r²SCAN run on Ga7BN8 (Cm) finished: lattice thermal conductivity along a at 300 K by the Boltzmann equation in r2SCAN = 47.06 W/(m K), lattice thermal conductivity along b at 300 K by the Boltzmann equation in r2SCAN = 48.69 W/(m K), lattice thermal conductivity along c at 300 K by the Boltzmann equation in r2SCAN = 46.93 W/(m K), free path beyond which half of the heat is carried at 300 K by the Boltzmann equation in r2SCAN = 207.7 nm, mean lattice thermal conductivity with one isotope of each element at 300 K by the Boltzmann equation in r2SCAN = 51.71 W/(m K), share of the heat-carrying phonons' scattering that is by four-phonon collisions at 300 K by the Boltzmann equation in r2SCAN = 2.5 %
r²SCAN run on Ba2HfZrO6 (Fm-3m) finished: mean linear thermal expansion at 300 K in the full quasi-harmonic approximation by r2SCAN = 6.2 10⁻⁶/K, share of the positive part of the expansion at 300 K that modes with a negative Grüneisen parameter cancel, by r2SCAN = 8 %
HSE run on orthorhombic Sc2O3 (scandia) (Pna21) finished: calculated band gap = 6.0 eV [experimental value: Sc2O3 (Ia-3): band gap = 5.7 eV]
r²SCAN run on orthorhombic Hf2TiPt3Zn3 (Pnma) finished: density = 13.10 g/cm³, energy above competing phases = 85 meV/atom, cohesive energy = 5.10 eV/atom, states at Fermi level = 0.58 per eV per atom
r²SCAN run on cubic ScWC (F-43m) finished: density = 9.42 g/cm³, energy above competing phases = 257 meV/atom, cohesive energy = 6.76 eV/atom, states at Fermi level = 0.52 per eV per atom
r²SCAN run on Ho3Fe4Ge4 (Immm) finished: formation energy = -0.5 eV/atom
r²SCAN run on orthorhombic RhSbSe (Pbca) finished: formation energy = -0.6 eV/atom
r²SCAN run on tetragonal Ta2VRe2 (103) surface (P4/mmm) finished: surface energy = 3.6 J/m2